{"compound": "tetragonal In2O2Te", "space_group": "#139", "method": "SevenNet-0 (machine-learned potential)", "remark": "without LO-TO splitting", "highest zone-center phonon frequency [cm⁻¹]": 462}
{"compound": "Pb3Mg3SSe5", "space_group": "P3m1", "method": "HSE06", "mean electron effective mass [electron masses]": 0.36}
{"compound": "trigonal Zr2PdNi3Al2", "space_group": "#156", "method": "r2SCAN", "volume [Å³ per atom]": 15.1}
{"compound": "triclinic ZnGa2S2TeSe", "space_group": "#1", "system": "ε = +1.6% along [001], all other strain components zero", "method": "HSE06", "computed band gap [eV]": 2.49}
{"compound": "triclinic C4H6O2Se2", "space_group": "#2", "system": "at the lattice parameters of C4H6O2S2", "method": "r2SCAN+D3(BJ)", "mean distance to the nearest neighbour [Å]": 1.224, "mean distance from the Se site to its first shell of neighbours [Å]": 1.966}
{"compound": "rhombohedral Ni3Te4", "space_group": "#166", "system": "P = 10 GPa", "method": "WC", "density of states within about 0.2 eV of the Fermi level [states/eV per atom]": 0.673}
{"compound": "hexagonal LuAgSi", "space_group": "#189", "method": "MACE-MPA-0 (machine-learned potential)", "volume [Å³ per atom]": 19.2}
{"compound": "orthorhombic AlBN2", "space_group": "#25", "system": "P = 2 GPa", "method": "LDA", "hole mass (harmonic mean over directions) [m_e]": 1.299}
{"compound": "monoclinic VSn2S4Se2", "space_group": "#8", "system": "spin-paired calculation", "method": "rVV10", "lattice constant a [Å]": 13.68, "lattice constant b [Å]": 3.664, "lattice constant c [Å]": 8.709, "density [g/cm³]": 4.482, "mean distance to the nearest neighbour [Å]": 2.507}
{"compound": "trigonal CSi5", "space_group": "#164", "method": "PBEsol", "density of states within about 0.4 eV of the Fermi level [states/eV per atom]": 0.138}
{"compound": "rhombohedral Sc4RuCo2Zn", "space_group": "#166", "method": "HSE06", "formation energy [eV per atom]": -0.36}
{"compound": "Mg2Ti4CN", "space_group": "P-3m1", "method": "PBEsol", "volume [Å³ per atom]": 14.8}
{"compound": "BaCuSO", "space_group": "Pmmm", "system": "+1.5% uniaxial strain along [001]", "method": "vdW-DF3-opt2", "density of states within about 0.2 eV of the Fermi level [states/eV per atom]": 0.459, "mean Fermi velocity [10⁵ m/s]": 4.011, "energy relative to the unstrained cell [meV/atom]": 0.490, "uniaxial stress, positive in tension [GPa]": 0.608}
{"compound": "monoclinic AuPt5", "space_group": "#12", "system": "P = 16 GPa", "method": "r2SCAN", "density of states within about 0.2 eV of the Fermi level [states/eV per atom]": 1.315, "shear modulus (Hill average) [GPa]": 69.30, "Young's modulus (Hill average) [GPa]": 194.4, "Poisson's ratio (Hill average)": 0.403, "longitudinal speed of sound in a polycrystal [km/s]": 4.407, "transverse speed of sound in a polycrystal [km/s]": 1.777}
{"compound": "cubic LaLuMn2Al6", "space_group": "#225", "method": "MACE-MPA-0 (machine-learned potential)", "volume [Å³ per atom]": 19.1}
{"compound": "monoclinic C2H6Cd", "space_group": "#14", "method": "r2SCAN+D3(BJ)", "hole mass (harmonic mean over directions) [m_e]": 1.422}
{"compound": "monoclinic PtTaNbTe6", "space_group": "#8", "system": "ε_biax = -1.5% in the (001) plane", "method": "rVV10", "computed band gap [eV]": 0.00}
{"compound": "tetragonal Ba2SrTlO", "space_group": "#123", "method": "MS-PBEl", "formation energy [eV per atom]": -1.25}
{"compound": "trigonal BaSrRh2O6", "space_group": "#156", "system": "ε_biax = +2.4% in the (0001) plane", "method": "r2SCAN", "strain normal to the (0001) plane [%]": -0.312}
{"compound": "tetragonal PuPt2Si2", "space_group": "#129", "method": "PBEsol+SOC", "remark": "not the ground state", "net magnetic moment [μB per atom]": 0.95}
{"compound": "orthorhombic Zr3SiP", "space_group": "#63", "method": "HSE06", "volume [Å³ per atom]": 19.6}
{"compound": "tetragonal VCuGa2", "space_group": "#123", "method": "optB88-vdW", "formation energy [eV per atom]": -0.11}
{"compound": "tetragonal Pu2Pt2Pb", "space_group": "#127", "method": "HSE06", "net magnetic moment [μB per atom]": 2.07}
{"compound": "MnGaO3", "space_group": "P63/mmc", "method": "r2SCAN", "formation energy [eV per atom]": -2.02}